compound	system	method	remark	result
low-density amorphous InGaZnO₄ (4.75 g/cm³)	O atom (bonded to 1 In and 2 Ga; 3.48 Å from the defect) at an O vacancy (charge 0; the missing O was bonded to 1 In and 1 Ga; nearest metals In at 1.6 Å, Ga at 1.6 Å, In at 3.2 Å, Zn at 3.6 Å and Ga at 3.8 Å)	r2SCAN meta-GGA	such values missed their lab check; a learned potential made the glass	quadrupole coupling C_Q of ¹⁷O 5.58 MHz; field-gradient asymmetry η 0.33
amorphous In-Ga-Zn-O (In:Ga:Zn = 3:1:1)	O atom (of a hydroxyl; neighbours Ga at 1.94 Å (which has 4 O), Zn at 2.06 Å (4 O); H at 0.972 Å; 0.97 Å from the defect) at interstitial H (charge +1; as a hydroxyl; nearest metals Ga at 2.4 Å, Zn at 2.7 Å, Zn at 2.8 Å, Zn at 2.9 Å and Ga at 3.0 Å)	r2SCAN meta-GGA	such values missed their lab check; a learned potential made the glass; the sign means little, as η is near 1	quadrupole coupling C_Q of ¹⁷O -6.15 MHz; field-gradient asymmetry η 0.88
amorphous In-Zn oxide (In:Zn = 1:5)	O atom (bonded to 1 In and 3 Zn; 3.12 Å from the defect) (the lower in coupling of 2 such) at an O vacancy (charge 0; the missing O was bonded to 3 In; nearest metals In at 1.8 Å, In at 1.9 Å, In at 2.3 Å, Zn at 3.1 Å and Zn at 3.2 Å)	r2SCAN meta-GGA	such values missed their lab check; a learned potential made the glass	quadrupole coupling C_Q of ¹⁷O -2.54 MHz; field-gradient asymmetry η 0.25
amorphous In-Ga-Zn-O (In:Ga:Zn = 4:2:3)	O atom (bonded to 2 In and 2 Zn; 2.53 Å from the defect) at interstitial H (charge -1; as H on metal; nearest metals In at 1.8 Å, In at 2.1 Å, Zn at 2.5 Å, Ga at 2.5 Å and Zn at 3.2 Å)	r2SCAN meta-GGA	such values missed their lab check; a learned potential made the glass; usually not the lowest form at this charge	quadrupole coupling C_Q of ¹⁷O 2.72 MHz; field-gradient asymmetry η 0.61
amorphous In-Ga-Zn-O (In:Ga:Zn = 3:1:2)	O atom (neighbours Ga at 1.82 Å (which has 4 O), In at 2.11 Å (5 O), Zn at 2.18 Å (4 O), In at 2.22 Å (6 O); 1.58 Å from the defect) at an O vacancy (charge +2; the missing O was bonded to 1 In, 2 Ga and 1 Zn; nearest metals Zn at 2.0 Å, In at 2.1 Å, Ga at 2.2 Å, Ga at 2.3 Å and In at 3.7 Å)	HSE06 on r2SCAN geometries	such values missed their lab check; a learned potential made the glass; includes a lasting rearrangement of the glass	quadrupole coupling C_Q of ¹⁷O 2.09 MHz; field-gradient asymmetry η 0.27
amorphous In-Ga-Zn-O (In:Ga:Zn = 1:1:2)	O atom (bonded to 1 Ga and 3 Zn; 2.97 Å from the defect) at an O vacancy (charge +2; the missing O was bonded to 1 In and 3 Zn; nearest metals Zn at 2.0 Å, Zn at 2.0 Å, Zn at 2.3 Å, In at 2.4 Å and In at 3.3 Å)	HSE06 on r2SCAN geometries	such values missed their lab check; a learned potential made the glass; includes a lasting rearrangement of the glass	quadrupole coupling C_Q of ¹⁷O -3.00 MHz
amorphous In-Ga-Zn-O (In:Ga:Zn = 10:1:1)	O atom (of a hydroxyl; neighbours In at 2.17 Å (which has 5 O), In at 2.20 Å (6 O), In at 2.31 Å (6 O); H at 0.971 Å; 0.97 Å from the defect) at interstitial H (charge -1; as a hydroxyl; nearest metals In at 2.5 Å, In at 2.6 Å, In at 2.8 Å, In at 2.8 Å and Zn at 3.4 Å)	LAK on r2SCAN geometries	such values missed their lab check; a learned potential made the glass; it may ionize in a larger cell; metals trap two of the electrons, and in HSE06 such forms are almost never as stable as charge +1	quadrupole coupling C_Q of ¹⁷O -6.92 MHz; field-gradient asymmetry η 0.17
amorphous In-Ga-Zn-O (In:Ga:Zn = 2:1:1)	O atom (bonded to 2 In and 2 Zn; 3.09 Å from the defect) at interstitial H (charge -1; as H on metal; nearest metals Zn at 1.6 Å, In at 2.0 Å, In at 2.4 Å, Zn at 2.8 Å and Ga at 3.7 Å)	LAK on r2SCAN geometries	such values missed their lab check; a learned potential made the glass; usually not the lowest form at this charge; includes a lasting rearrangement of the glass	quadrupole coupling C_Q of ¹⁷O -2.26 MHz